crystal & symmetry & theory & empirical-model Hv [GPa] & longitudinal wave velocity of the polycrystalline aggregate [km s⁻¹] & shear sound speed (polycrystalline) [km s⁻¹] & Debye temperature (elastic) [K] \\
\hline
B4PN3 & Cm & DFT (LDA) & 40.27 & 13.87 & 8.866 & 1508 \\
aluminum indium nitride AlIn3N4 & P-43m & DFT (LDA) & 10.28 & 6.226 & 3.256 & 451.8 \\
Al6As3PSb2 & C2 & DFT-PBEsol & 5.371 & 5.530 & 3.084 & 352.1 \\
Ga2AlIn3P4As2 & Cm & DFT-PBEsol & 5.588 & 5.091 & 2.831 & 327.6 \\
SnGe2Si9 & Cm & DFT-PBEsol & 8.306 & 6.854 & 4.064 & 482.1 \\
In4AsP3 & P-43m & GFN1-xTB (tight binding) & 3.432 & 4.401 & 2.168 & 241.8 \\
B3PN2 & Cmc21 & GFN1-xTB (tight binding) & 36.14 & 13.48 & 8.552 & 1416 \\
Al4AsP3 & P-43m & DFT-PBE & 6.793 & 7.228 & 4.116 & 489.4 \\